MS1 gives the (110) surface of Mg4La2NiAu (Amm2) (9.7 Å film) (remark: doubtful: it includes the strain energy of another functional's geometry) a surface energy σ of 1.15 J m⁻².

SCAN+rVV10 gives the bcc Ta(001) surface (8.2 Å film) (remark: doubtful: it includes the strain energy of another functional's geometry) a surface energy σ of 2.82 J m⁻². Experimentally, Ta (Im-3m) has a mean surface energy of 2.5 J/m² (solid-vapor, at the melting point).

HSE12s gives the Ti<sub>2</sub>MoPd(110) surface (Fm-3m, #225) (6.6 Å film) (remark: doubtful: it includes the strain energy of another functional's geometry) a surface energy σ of 2.49 J m⁻².

r2SCAN+D3(BJ)-ATM+SOC gives the KGaH<sub>2</sub>(001) surface (Cmcm, #63) (18.0 Å film) (remark: doubtful: it includes the strain energy of another functional's geometry) a surface energy σ of 0.72 J m⁻².